DFT results

According to harmonic transition-state theory on optB88-vdW//rev-vdW-DF2, the reaction Ru(tmm)(CO)3* → Ru(CH2C(CH)CH2)(CO)3* + H* on Ru(0001) precovered with 1.9 tmm per nm² (1.59 nm² cell, tmm: trimethylenemethane) (remark: the same calculation in rev-vdW-DF2 missed its lab check on clean surfaces' barriers; may be too fast, as any rise to the separated fragments isn't counted) has a base-10 logarithm of the forward reaction rate constant in s⁻¹ at 200 °C of 8.7, a base-10 logarithm of the forward reaction rate constant in s⁻¹ at 300 °C of 9.4, a base-10 logarithm of the forward reaction rate constant in s⁻¹ at 400 °C of 10.0 and a log10(reaction probability per collision from the gas) at 300 °C, site blocking by the layer ignored of 0.0. According to harmonic transition-state theory on RPBE//rev-vdW-DF2, the Langmuir–Hinshelwood step MoO₂Cl₂* + BH₂* → MoO₂Cl* + BH₂Cl* on Mo(111) (remark: the saddle has no imaginary mode on a rigid slab; the barrier may be too low, as DFT didn't follow the whole path; the saddle is mainly another motion than the bond's breaking) has a log10 of the forward rate constant in site⁻¹ s⁻¹ at 200 °C and unit coverages of -2.6, a log10 of the forward rate constant in site⁻¹ s⁻¹ at 300 °C and unit coverages of 0.2, a log10 of the forward rate constant in site⁻¹ s⁻¹ at 400 °C and unit coverages of 2.2 and a common logarithm of the rate constant of the back reaction in s⁻¹ per site, at 300 °C and unit coverages of 3.0.